C8H8N2O2 (space group C2/c), P = 1.5 GPa / HISS / calculated band gap: 3.76 eV
Li12As2BiP (space group Imm2), -3.6% uniaxial strain parallel to [010] / AK13 / calculated smallest direct gap: 2.492 eV
Pd7Au (space group Fm-3m) / DFT (r2SCAN) / volume: 15.3 Å³/atom
K2PdF3Cl (space group Amm2) / DFT (PBEsol) (remark: doubtful) / hole mass (harmonic mean over directions): 1.711 m_e